Si, silver interstitial, ground-state configuration in each charge state; hybrid DFT (HSE06); E_f(strained) − E_f(unstrained) for q = +1 at E_F = E_VBM, hydrostatic ΔV/V_0 = -1.5% 135 meV; E_f(strained) − E_f(unstrained) for q = +1 at E_F = E_VBM, hydrostatic ΔV/V_0 = +1.5% -129 meV; change in defect formation energy at -2% biaxial strain in the (001) plane for charge state +1, with the Fermi level at the VBM 324 meV; change in defect formation energy at +2% biaxial strain in the (001) plane for charge state +1, with the Fermi level at the VBM -48 meV; formation energy change ΔE_form at the VBM for defect charge +1 (uniaxial stress ∥ [110], -1% strain) 125 meV; formation energy change ΔE_form at the VBM for defect charge +1 (uniaxial stress ∥ [110], +1% strain) -13 meV
ferroelectric orthorhombic HfO2, complex of silicon on the hafnium site and an oxygen self-interstitial, ground-state configuration in each charge state; hybrid DFT (HSE06) (remark: not checked against measurements); E_f(strained) − E_f(unstrained) for q = -2 at E_F = E_VBM, hydrostatic ΔV/V_0 = -1.5% 155 meV; E_f(strained) − E_f(unstrained) for q = -2 at E_F = E_VBM, hydrostatic ΔV/V_0 = +1.5% -181 meV; change in defect formation energy at -2% biaxial strain in the (001) plane for charge state -2, with the Fermi level at the VBM -181 meV; change in defect formation energy at +2% biaxial strain in the (001) plane for charge state -2, with the Fermi level at the VBM -189 meV; formation energy change ΔE_form at the VBM for defect charge -2 (uniaxial stress ∥ [100], -1% strain) -7 meV; formation energy change ΔE_form at the VBM for defect charge -2 (uniaxial stress ∥ [100], +1% strain) -29 meV
3C-SiC (F-43m), Ga on Si's site, in its lowest form at each charge; hybrid DFT (HSE06) (remark: not checked against measurements); ΔE^f (q = 0, hydrostatic, ΔV/V_0 = -1.5%) 99 meV; ΔE^f (q = 0, hydrostatic, ΔV/V_0 = +1.5%) -98 meV; strain-induced change in formation energy of the defect in charge state 0, most favourable orientation, (001) biaxial strain of -2% 105 meV; strain-induced change in formation energy of the defect in charge state 0, most favourable orientation, (001) biaxial strain of +2% -218 meV; ΔE_form (-1% strain, uniaxial stress ∥ [110], q = 0, most stable orientation) 11 meV; ΔE_form (+1% strain, uniaxial stress ∥ [110], q = 0, most stable orientation) -67 meV
AlN, molybdenum on the aluminum site, ground-state configuration in each charge state; hybrid DFT (HSE06) (remark: not checked against measurements); E_f(strained) − E_f(unstrained) for q = -1 at E_F = E_VBM, hydrostatic ΔV/V_0 = -1.5% 184 meV; E_f(strained) − E_f(unstrained) for q = -1 at E_F = E_VBM, hydrostatic ΔV/V_0 = +1.5% -180 meV; change in defect formation energy at -2% biaxial strain in the (001) plane for charge state -1, with the Fermi level at the VBM 587 meV; change in defect formation energy at +2% biaxial strain in the (001) plane for charge state -1, with the Fermi level at the VBM -693 meV; change in defect formation energy at -1% strain under uniaxial stress along [100] for charge state -1, most favorable orientation, Fermi level at the VBM 103 meV; change in defect formation energy at +1% strain under uniaxial stress along [100] for charge state -1, most favorable orientation, Fermi level at the VBM -134 meV
α-quartz SiO2 (P3221), interstitial K, in its lowest form at each charge; hybrid DFT (HSE06) (remark: a doubtful state; depends on the cell's size; not checked against measurements); E_f(strained) − E_f(unstrained) for q = -1 at E_F = E_VBM, hydrostatic ΔV/V_0 = -1.5% 179 meV; E_f(strained) − E_f(unstrained) for q = -1 at E_F = E_VBM, hydrostatic ΔV/V_0 = +1.5% -171 meV; change in defect formation energy at -2% biaxial strain in the (001) plane for charge state -1, with the Fermi level at the VBM 525 meV; change in defect formation energy at -1% strain under uniaxial stress along [100] for charge state -1, most favorable orientation, Fermi level at the VBM 68 meV; change in defect formation energy at +1% strain under uniaxial stress along [100] for charge state -1, most favorable orientation, Fermi level at the VBM -184 meV